## α-quartz germanium oxide [P3121], B incorporated on the Ge sublattice (B_Ge)
HSE06 results
remark: not checked against measurements
FWHM at 300 K of the luminescence from electron capture by a centre of charge 0: 0.91 eV

## H12Si108 model of a-Si:H with 10% H, reaction Si-H + H2 → Si-H + H2 of one molecule with one Si-H bond, at a 1.5 Å bond chosen as representative, where the Si under attack has one H neighbor at 1.50 Å and three Si at 2.38, 2.39 and 2.41 Å, and the leaving H is bound to 1 Si
rev-vdW-DF2 on r2SCAN+rVV10 geometries results
remark: barely checked against measurements; a learned potential made the glass; other bonds change too; some cells of the glass have a lower form; probably about 0.2 eV too low, to judge by coupled cluster on molecules
E(TS) − E(free molecule) − E(empty glass): 2.39 eV